At the HSE06 hybrid DFT level, a (001) film of NbRhPt3 (about 8 Å thick ({110} on the underlying tetragonal axes), with Ti for the outermost Nb) shows a work function φ of 4.92 eV. According to DFT (PBEsol), the (010) surface plane of Cu5Sb [C2/m] (5.6 Å thick) has a work function φ of 4.62 eV. At the rev-vdW-DF2 level, the (100) surface plane of Ru2LaGeN [Cmcm] (5.9 Å thick) shows a work function φ of 4.11 eV. At the HSE06 hybrid DFT level, a (001) surface slab of Ni2Co (~12 Å slab cut parallel to {111} of the cubic parent structure, with Pt occupying the outermost Ni sites) shows a work function φ of 5.13 eV. At the r2SCAN+rVV10 level, the (110) surface plane of Ni2Ti3 [P4/mmm] (8.4 Å thick) shows a work function φ of 4.02 eV. According to r2SCAN+rVV10, the (10-10) surface of Sc2ZrAl6 [P6/mmm] (19.9 Å film) has a work function φ of 4.41 eV. According to HSEsol, the (10-10) surface plane of BiAu [P6_3/mmc] (11.9 Å thick) has a work function φ of 4.04 eV. According to DFT (PBEsol), the (100) surface plane of GaZnNb [P4/nmm] (3.7 Å thick) has a work function φ of 4.27 eV. At the MS1 level, the (11-20) surface plane of InGeGaTe3 [P3m1] (8.4 Å thick) shows a work function φ of 4.51 eV. According to r2SCAN+D3(BJ), the (110) surface plane of AgPtLa2Mg4 [Amm2] (7.8 Å thick) has a work function φ of 3.46 eV. According to r2SCAN meta-GGA, the (10-10) surface plane of AgBa2 [P-3m1] (16.4 Å thick) has a work function φ of 2.25 eV. At the DFT (PBEsol) level, the (100) surface plane of Cu5Ge [Cmmm] (5.5 Å thick) shows a work function φ of 4.72 eV. At the r2SCAN meta-GGA level, a (100) film of Nb2In5 (about 10 Å thick) shows a work function φ of 4.19 eV. At the r2SCAN meta-GGA level, the (10-10) surface plane of Au2V4CN [P-3m1] (12.6 Å thick) shows a work function φ of 3.75 eV. According to HSE06 hybrid DFT, the (010) surface of Au3Cu2In [Cmmm] (6.5 Å film) (remark: doubtful) has a work function φ of 4.40 eV. According to r2SCAN meta-GGA, the (10-10) surface plane of Al2In3Ti3 [P-62m] (6.4 Å thick) has a work function φ of 3.83 eV. According to HSE06 hybrid DFT, the (100) surface plane of RuZr2Ge2 [P4/mbm] (6.4 Å thick) has a work function φ of 4.01 eV. At the MS-PBEl level, a 2D sheet of ReWS3Se [Cm] (2 monolayers) (remark: doubtful) shows a work function φ of 3.90 eV. At the HSE06 hybrid DFT level, a (100) surface slab of Zr2Ge (thickness ~8 Å, Sn replacing the outermost Ge atoms) shows a work function φ of 3.94 eV. At the r2SCAN meta-GGA level, a (110) surface slab of Ni2PtCo2 (thickness: approx. 7 Å, indexing: ordered cell) shows a work function φ of 4.88 eV. According to r2SCAN meta-GGA, a (101) surface slab of ZnW4Ta5 (~13 Å slab cut parallel to {510} of the cubic parent structure, with Hf occupying the outermost Ta sites) has a work function φ of 3.80 eV. At the r2SCAN+SOC level, the (100) surface plane of Cu5Pd [Cmmm] (3.7 Å thick) shows a work function φ of 4.80 eV. According to HISS, the (010) surface plane of Ba2N2At [C2/c] (6.6 Å thick) has a work function φ of 1.72 eV. According to DFT (PBEsol), the (110) surface plane of AuV2S4 [Imm2] (9.2 Å thick) has a work function φ of 4.67 eV.